Crystal, Space group, Case, Functional, Remark, Result, measured
Co2Cu5, C2/m, "(001) surface, 7.6 Å film", vdW-DF-cx, -, density of states within about 0.2 eV of the Fermi level 1.320 states/eV per atom; spin polarisation near the Fermi level -73.46 %; largest spin moment on one atom 1.732 μB, -
orthorhombic chromium monoboride (100) surface, -, 5.8 Å film, hybrid DFT (HSE06), -, calculated band gap 0.00 eV, "bulk CrB (orthorhombic, Bf type, Cmcm): band gap 0 eV (metallic, no gap)"
AgIn6Bi, "P4/mmm, no. 123", -, DFT-PBEsol, -, density of states within about 0.4 eV of the Fermi level 0.414 states/eV per atom, -
Nb2MoRu4Ag, "P4/mmm, no. 123", "Cu at the Ag position, 1 in 4", DFT-PBEsol, -, substitution energy -0.65 eV, -
WRhPtNi, "I-4m2, no. 119", "Zn at the Pt position, 1 in 8", r²SCAN+rVV10, -, density of states within about 0.4 eV of the Fermi level 0.646 states/eV per atom, -
Cd4ZnSe3S2, C2, -, DFT (r2SCAN), -, mean electron effective mass 0.12 electron masses, -
Nb8Ir, I4/mmm, "(100) surface, 4.8 Å film", DFT (r2SCAN), -, mean distance to the nearest neighbour 2.713 Å; distance between the film's outermost nuclei 2.945 Å; shortest distance between two atoms 2.680 Å, -
RuCoCu2Al6 (11-20) surface, "P3m1, no. 156", 4.1 Å film, WC, -, density of states within about 0.2 eV of the Fermi level 0.685 states/eV per atom, -
InCr3VTe8, "R3m, no. 160", "neutral Te vacancy defect (next to 3 Cr and 1 In), 26-atom cell", vdW-DF2, -, density of states within about 0.4 eV of the Fermi level 0.451 states/eV per atom; spin polarisation near the Fermi level 75.74 %; net spin moment of the cell 19.99 μB; largest spin moment on one atom 3.058 μB, -
Nb6CP2, C2/m, -, DFT (r2SCAN), -, density of states within about 0.4 eV of the Fermi level 0.434 states/eV per atom, -
Sr7CaNi4, "P1, no. 1", -, vdW-DF-cx, doubtful: it includes the strain energy of another functional's geometry, formation energy 0.01 eV per atom, -
MgCu2SiS3Se, Cm, "Cl substituting for S (site 1 of 2), 1 in 15", HSEsol, -, calculated widest gap near the Fermi level 1.341 eV; calculated gap between filled and empty levels 1.341 eV; net spin moment of the cell 1 μB; largest spin moment on one atom 0.262 μB, -